DFT results

We ran r²SCAN+rVV10 on the reaction O-H* + WOCl4 → O-WOCl3* + HCl on amorphous Al2O3 surface with an OH density of 7.2 nm⁻² (1.11 nm² cell) (remark: one patch of a glass that a learned potential made; other bonds change too; the slab has a lower form) and found that its H–Cl separation at the saddle point for the bond that forms is 1.52 angstrom, its W–O separation at the saddle point for the bond that forms is 1.88 angstrom, its dTS(O–H) of the bond cleaved in the reaction is 1.26 angstrom, its dTS(W–Cl) of the bond cleaved in the reaction is 3.13 angstrom, its lower bound on the imaginary frequency along the reaction coordinate at the transition state is 663 1/cm and its ΔE_ZPE of the transition state with respect to the isolated reactants is -0.08 eV. We ran r²SCAN+rVV10 on the reaction Si-O-H* + HfCl4 → Si-O-HfCl3* + HCl (next cycle's ligand exchange; following O-H* + SiCl4 → O-SiCl3* + HCl and then O-SiCl3* + H2O → O-SiCl2(OH)* + HCl and then O-SiCl2(OH)* + H2O → O-SiCl(OH)2* + HCl and then O-SiCl(OH)2* + H2O → O-Si(OH)3* + HCl; the grafted Si is bonded to one O of the surface) on hydroxylated α-cristobalite SiO2(101) with 4.9 single silanols per nm² (1.63 nm² cell) and found that its TS distance between the H and Cl atoms that become bonded is 1.37 angstrom, its TS distance between the Hf and O atoms that become bonded is 2.03 angstrom, its TS bond length of the O–H bond that is cleaved is 1.55 angstrom, its TS bond length of the Hf–Cl bond that is cleaved is 2.77 angstrom and its νi(TS), lower bound is 238 1/cm. When the reaction Si-H* + HfCl4 → Si-HfCl3* + HCl (ligand exchange on a hydrogen-ended surface) on Si(100)-(2×1), with one H on each dimer atom (1.18 nm² cell) is calculated with r²SCAN+rVV10, the TS distance between the H and Cl atoms that become bonded is 1.36 angstrom, the TS distance between the Hf and Si atoms that become bonded is 2.75 angstrom, the TS bond length of the Si–H bond that is cleaved is 2.22 angstrom, the TS bond length of the Hf–Cl bond that is cleaved is 2.77 angstrom and the νi(TS), lower bound is 233 1/cm. We ran r²SCAN+rVV10 on the reaction O-H* + WCl5 → O-WCl4* + HCl on amorphous HfO2 surface with an OH density of 6.7 nm⁻² (1.19 nm² cell) (remark: one patch of a glass that a learned potential made; other bonds change too; the saddle may be that of another motion) and found that its H–Cl separation at the saddle point for the bond that forms is 1.30 angstrom, its W–O separation at the saddle point for the bond that forms is 1.72 angstrom, its dTS(O–H) of the bond cleaved in the reaction is 2.57 angstrom and its lower bound on the imaginary frequency along the reaction coordinate at the transition state is 128 1/cm.